Simulation summary

With hybrid DFT (HSE06), we obtain for SrHN (100) (I4mm) (slab thickness = 9.4 Å) a theoretical E_gap of 1.13 eV.
Calculations on the (001) surface of BaAu2SiSe4 (I222) (4.1 Å film) with DFT (r2SCAN) yield a surface energy γ of 0.33 J/m2.
Calculations on neutral H in an interstitial position (H_i) in CrI3 (P-31m) (24-atom simulation cell, Cr-rich chemical potentials) with optB88-vdW (remark: doubtful: it includes the strain energy of another functional's geometry) yield a defect formation energy of 1.05 eV.
Calculations on Ni2CuIn2 (P-3m1) with SOGGA11 yield an electronic DOS in a window of about ±0.4 eV centered on the Fermi energy of 0.621 states/eV per atom.
With r2SCAN+D3(BJ), we obtain for a sheet of Bi2OS2 (C2/m) (1 layer) (remark: doubtful) an orientationally averaged effective hole mass (harmonic average) of 1.142 mₑ.
Calculations on a neutral P monovacancy (V_P) (site 1 of 2) in ordered InP0.5Sb0.5 (P-3m1) (36-atom simulation cell, with respect to the elemental phases) with PET-OMat-S (machine-learned potential) yield a defect formation energy of 0.44 eV.
With DFT (PBEsol), we obtain for a neutral Co-on-Nb antisite (next to 1 Al, 12 Co and 3 Nb) in Nb3Co8Al (P3m1) (36-atom cell) an electronic DOS in a window of about ±0.4 eV centered on the Fermi energy of 1.327 states/eV per atom, a spin polarisation in the vicinity of the Fermi level of -16.16 %, a net μ_spin per cell of 14.54 μB and a largest on-site spin moment of 1.350 μB.
Calculations on CuIn3 (010) (P21/m) (slab thickness = 11.8 Å) with DFT (r2SCAN) yield a surface energy γ of 0.64 J/m2.
With DFT (PBEsol), we obtain for CdHg2Te3 (F222) (remark: without LO-TO splitting) a top zone-centre optical mode of 122 cm-1.
With PBEsol+DMFT, we obtain for the (11-20) surface of Sr2PtNiO6 (R-3) (8.3 Å film) a max. long-lived d moment (PM state) of 0.793 μB and a maximum equal-time d-shell moment of 1.380 μB.
Calculations on the (010) surface of BaCu2Ga5 (Immm) (7.1 Å film) with hybrid DFT (HSE06) yield an electronic DOS in a window of about ±0.2 eV centered on the Fermi energy of 0.270 states/eV per atom.
Calculations on ScCrAs2 (11-20) (R-3m) (slab thickness = 7.5 Å) with hybrid DFT (HSE06) yield an electronic DOS in a window of about ±0.2 eV centered on the Fermi energy of 0.235 states/eV per atom, a spin polarisation in the vicinity of the Fermi level of 26.96 % and a largest on-site spin moment of 3.614 μB.